crystal & symmetry & system & functional & result & observed \\
\hline
YAuS2 & R-3m & - & G0W0+BSE & binding energy Eb of the lowest-energy direct exciton 0.339 eV; energy of the first bright exciton 3.747 eV; index of refraction n at a wavelength of 589 nm accounting for electron-hole attraction 2.507 & - \\
TaVPt2 & Fmmm & - & hybrid DFT (HSE06) & D(E) averaged from about 0.4 eV below to about 0.4 eV above EF 0.386 states/eV per atom; frequency of the highest optical mode at Γ in the computed cell 258.9 1/cm & - \\
La2IrTe & R-3m & - & PET-OMat-S (machine-learned potential) & Hill-averaged shear modulus GH 25.46 GPa; Hill Young's modulus EH 67.00 GPa; second-order elastic constant C11 91.46 GPa; second-order elastic constant C12 37.62 GPa; second-order elastic constant C13 47.91 GPa; second-order elastic constant C33 98.47 GPa & - \\
CuAl6Ge2 & P-62m & - & DFT (PBEsol) & volume per atom 16.3 Å3/atom & - \\
LN-type zinc metastannate & - & [0001] axis strained uniaxially by +1.5% & DD-r2SCANH & computed minimum direct energy gap 4.039 eV & unstrained ZnSnO3 (R3c): band gap = 3.4 eV \\
KLi5Bi2 & P3m1 & - & PBEsol+D3(BJ) & min. optical phonon freq. at Γ (imag. as negative) 32.19 1/cm & - \\
SnGeSi6 & Pmm2 & under 3 GPa pressure & ωB97X & computed band gap 5.09 eV & - \\
HT-lithium cobalt oxide & - & - & hybrid DFT (HSE06) & computed minimum direct energy gap 4.341 eV & - \\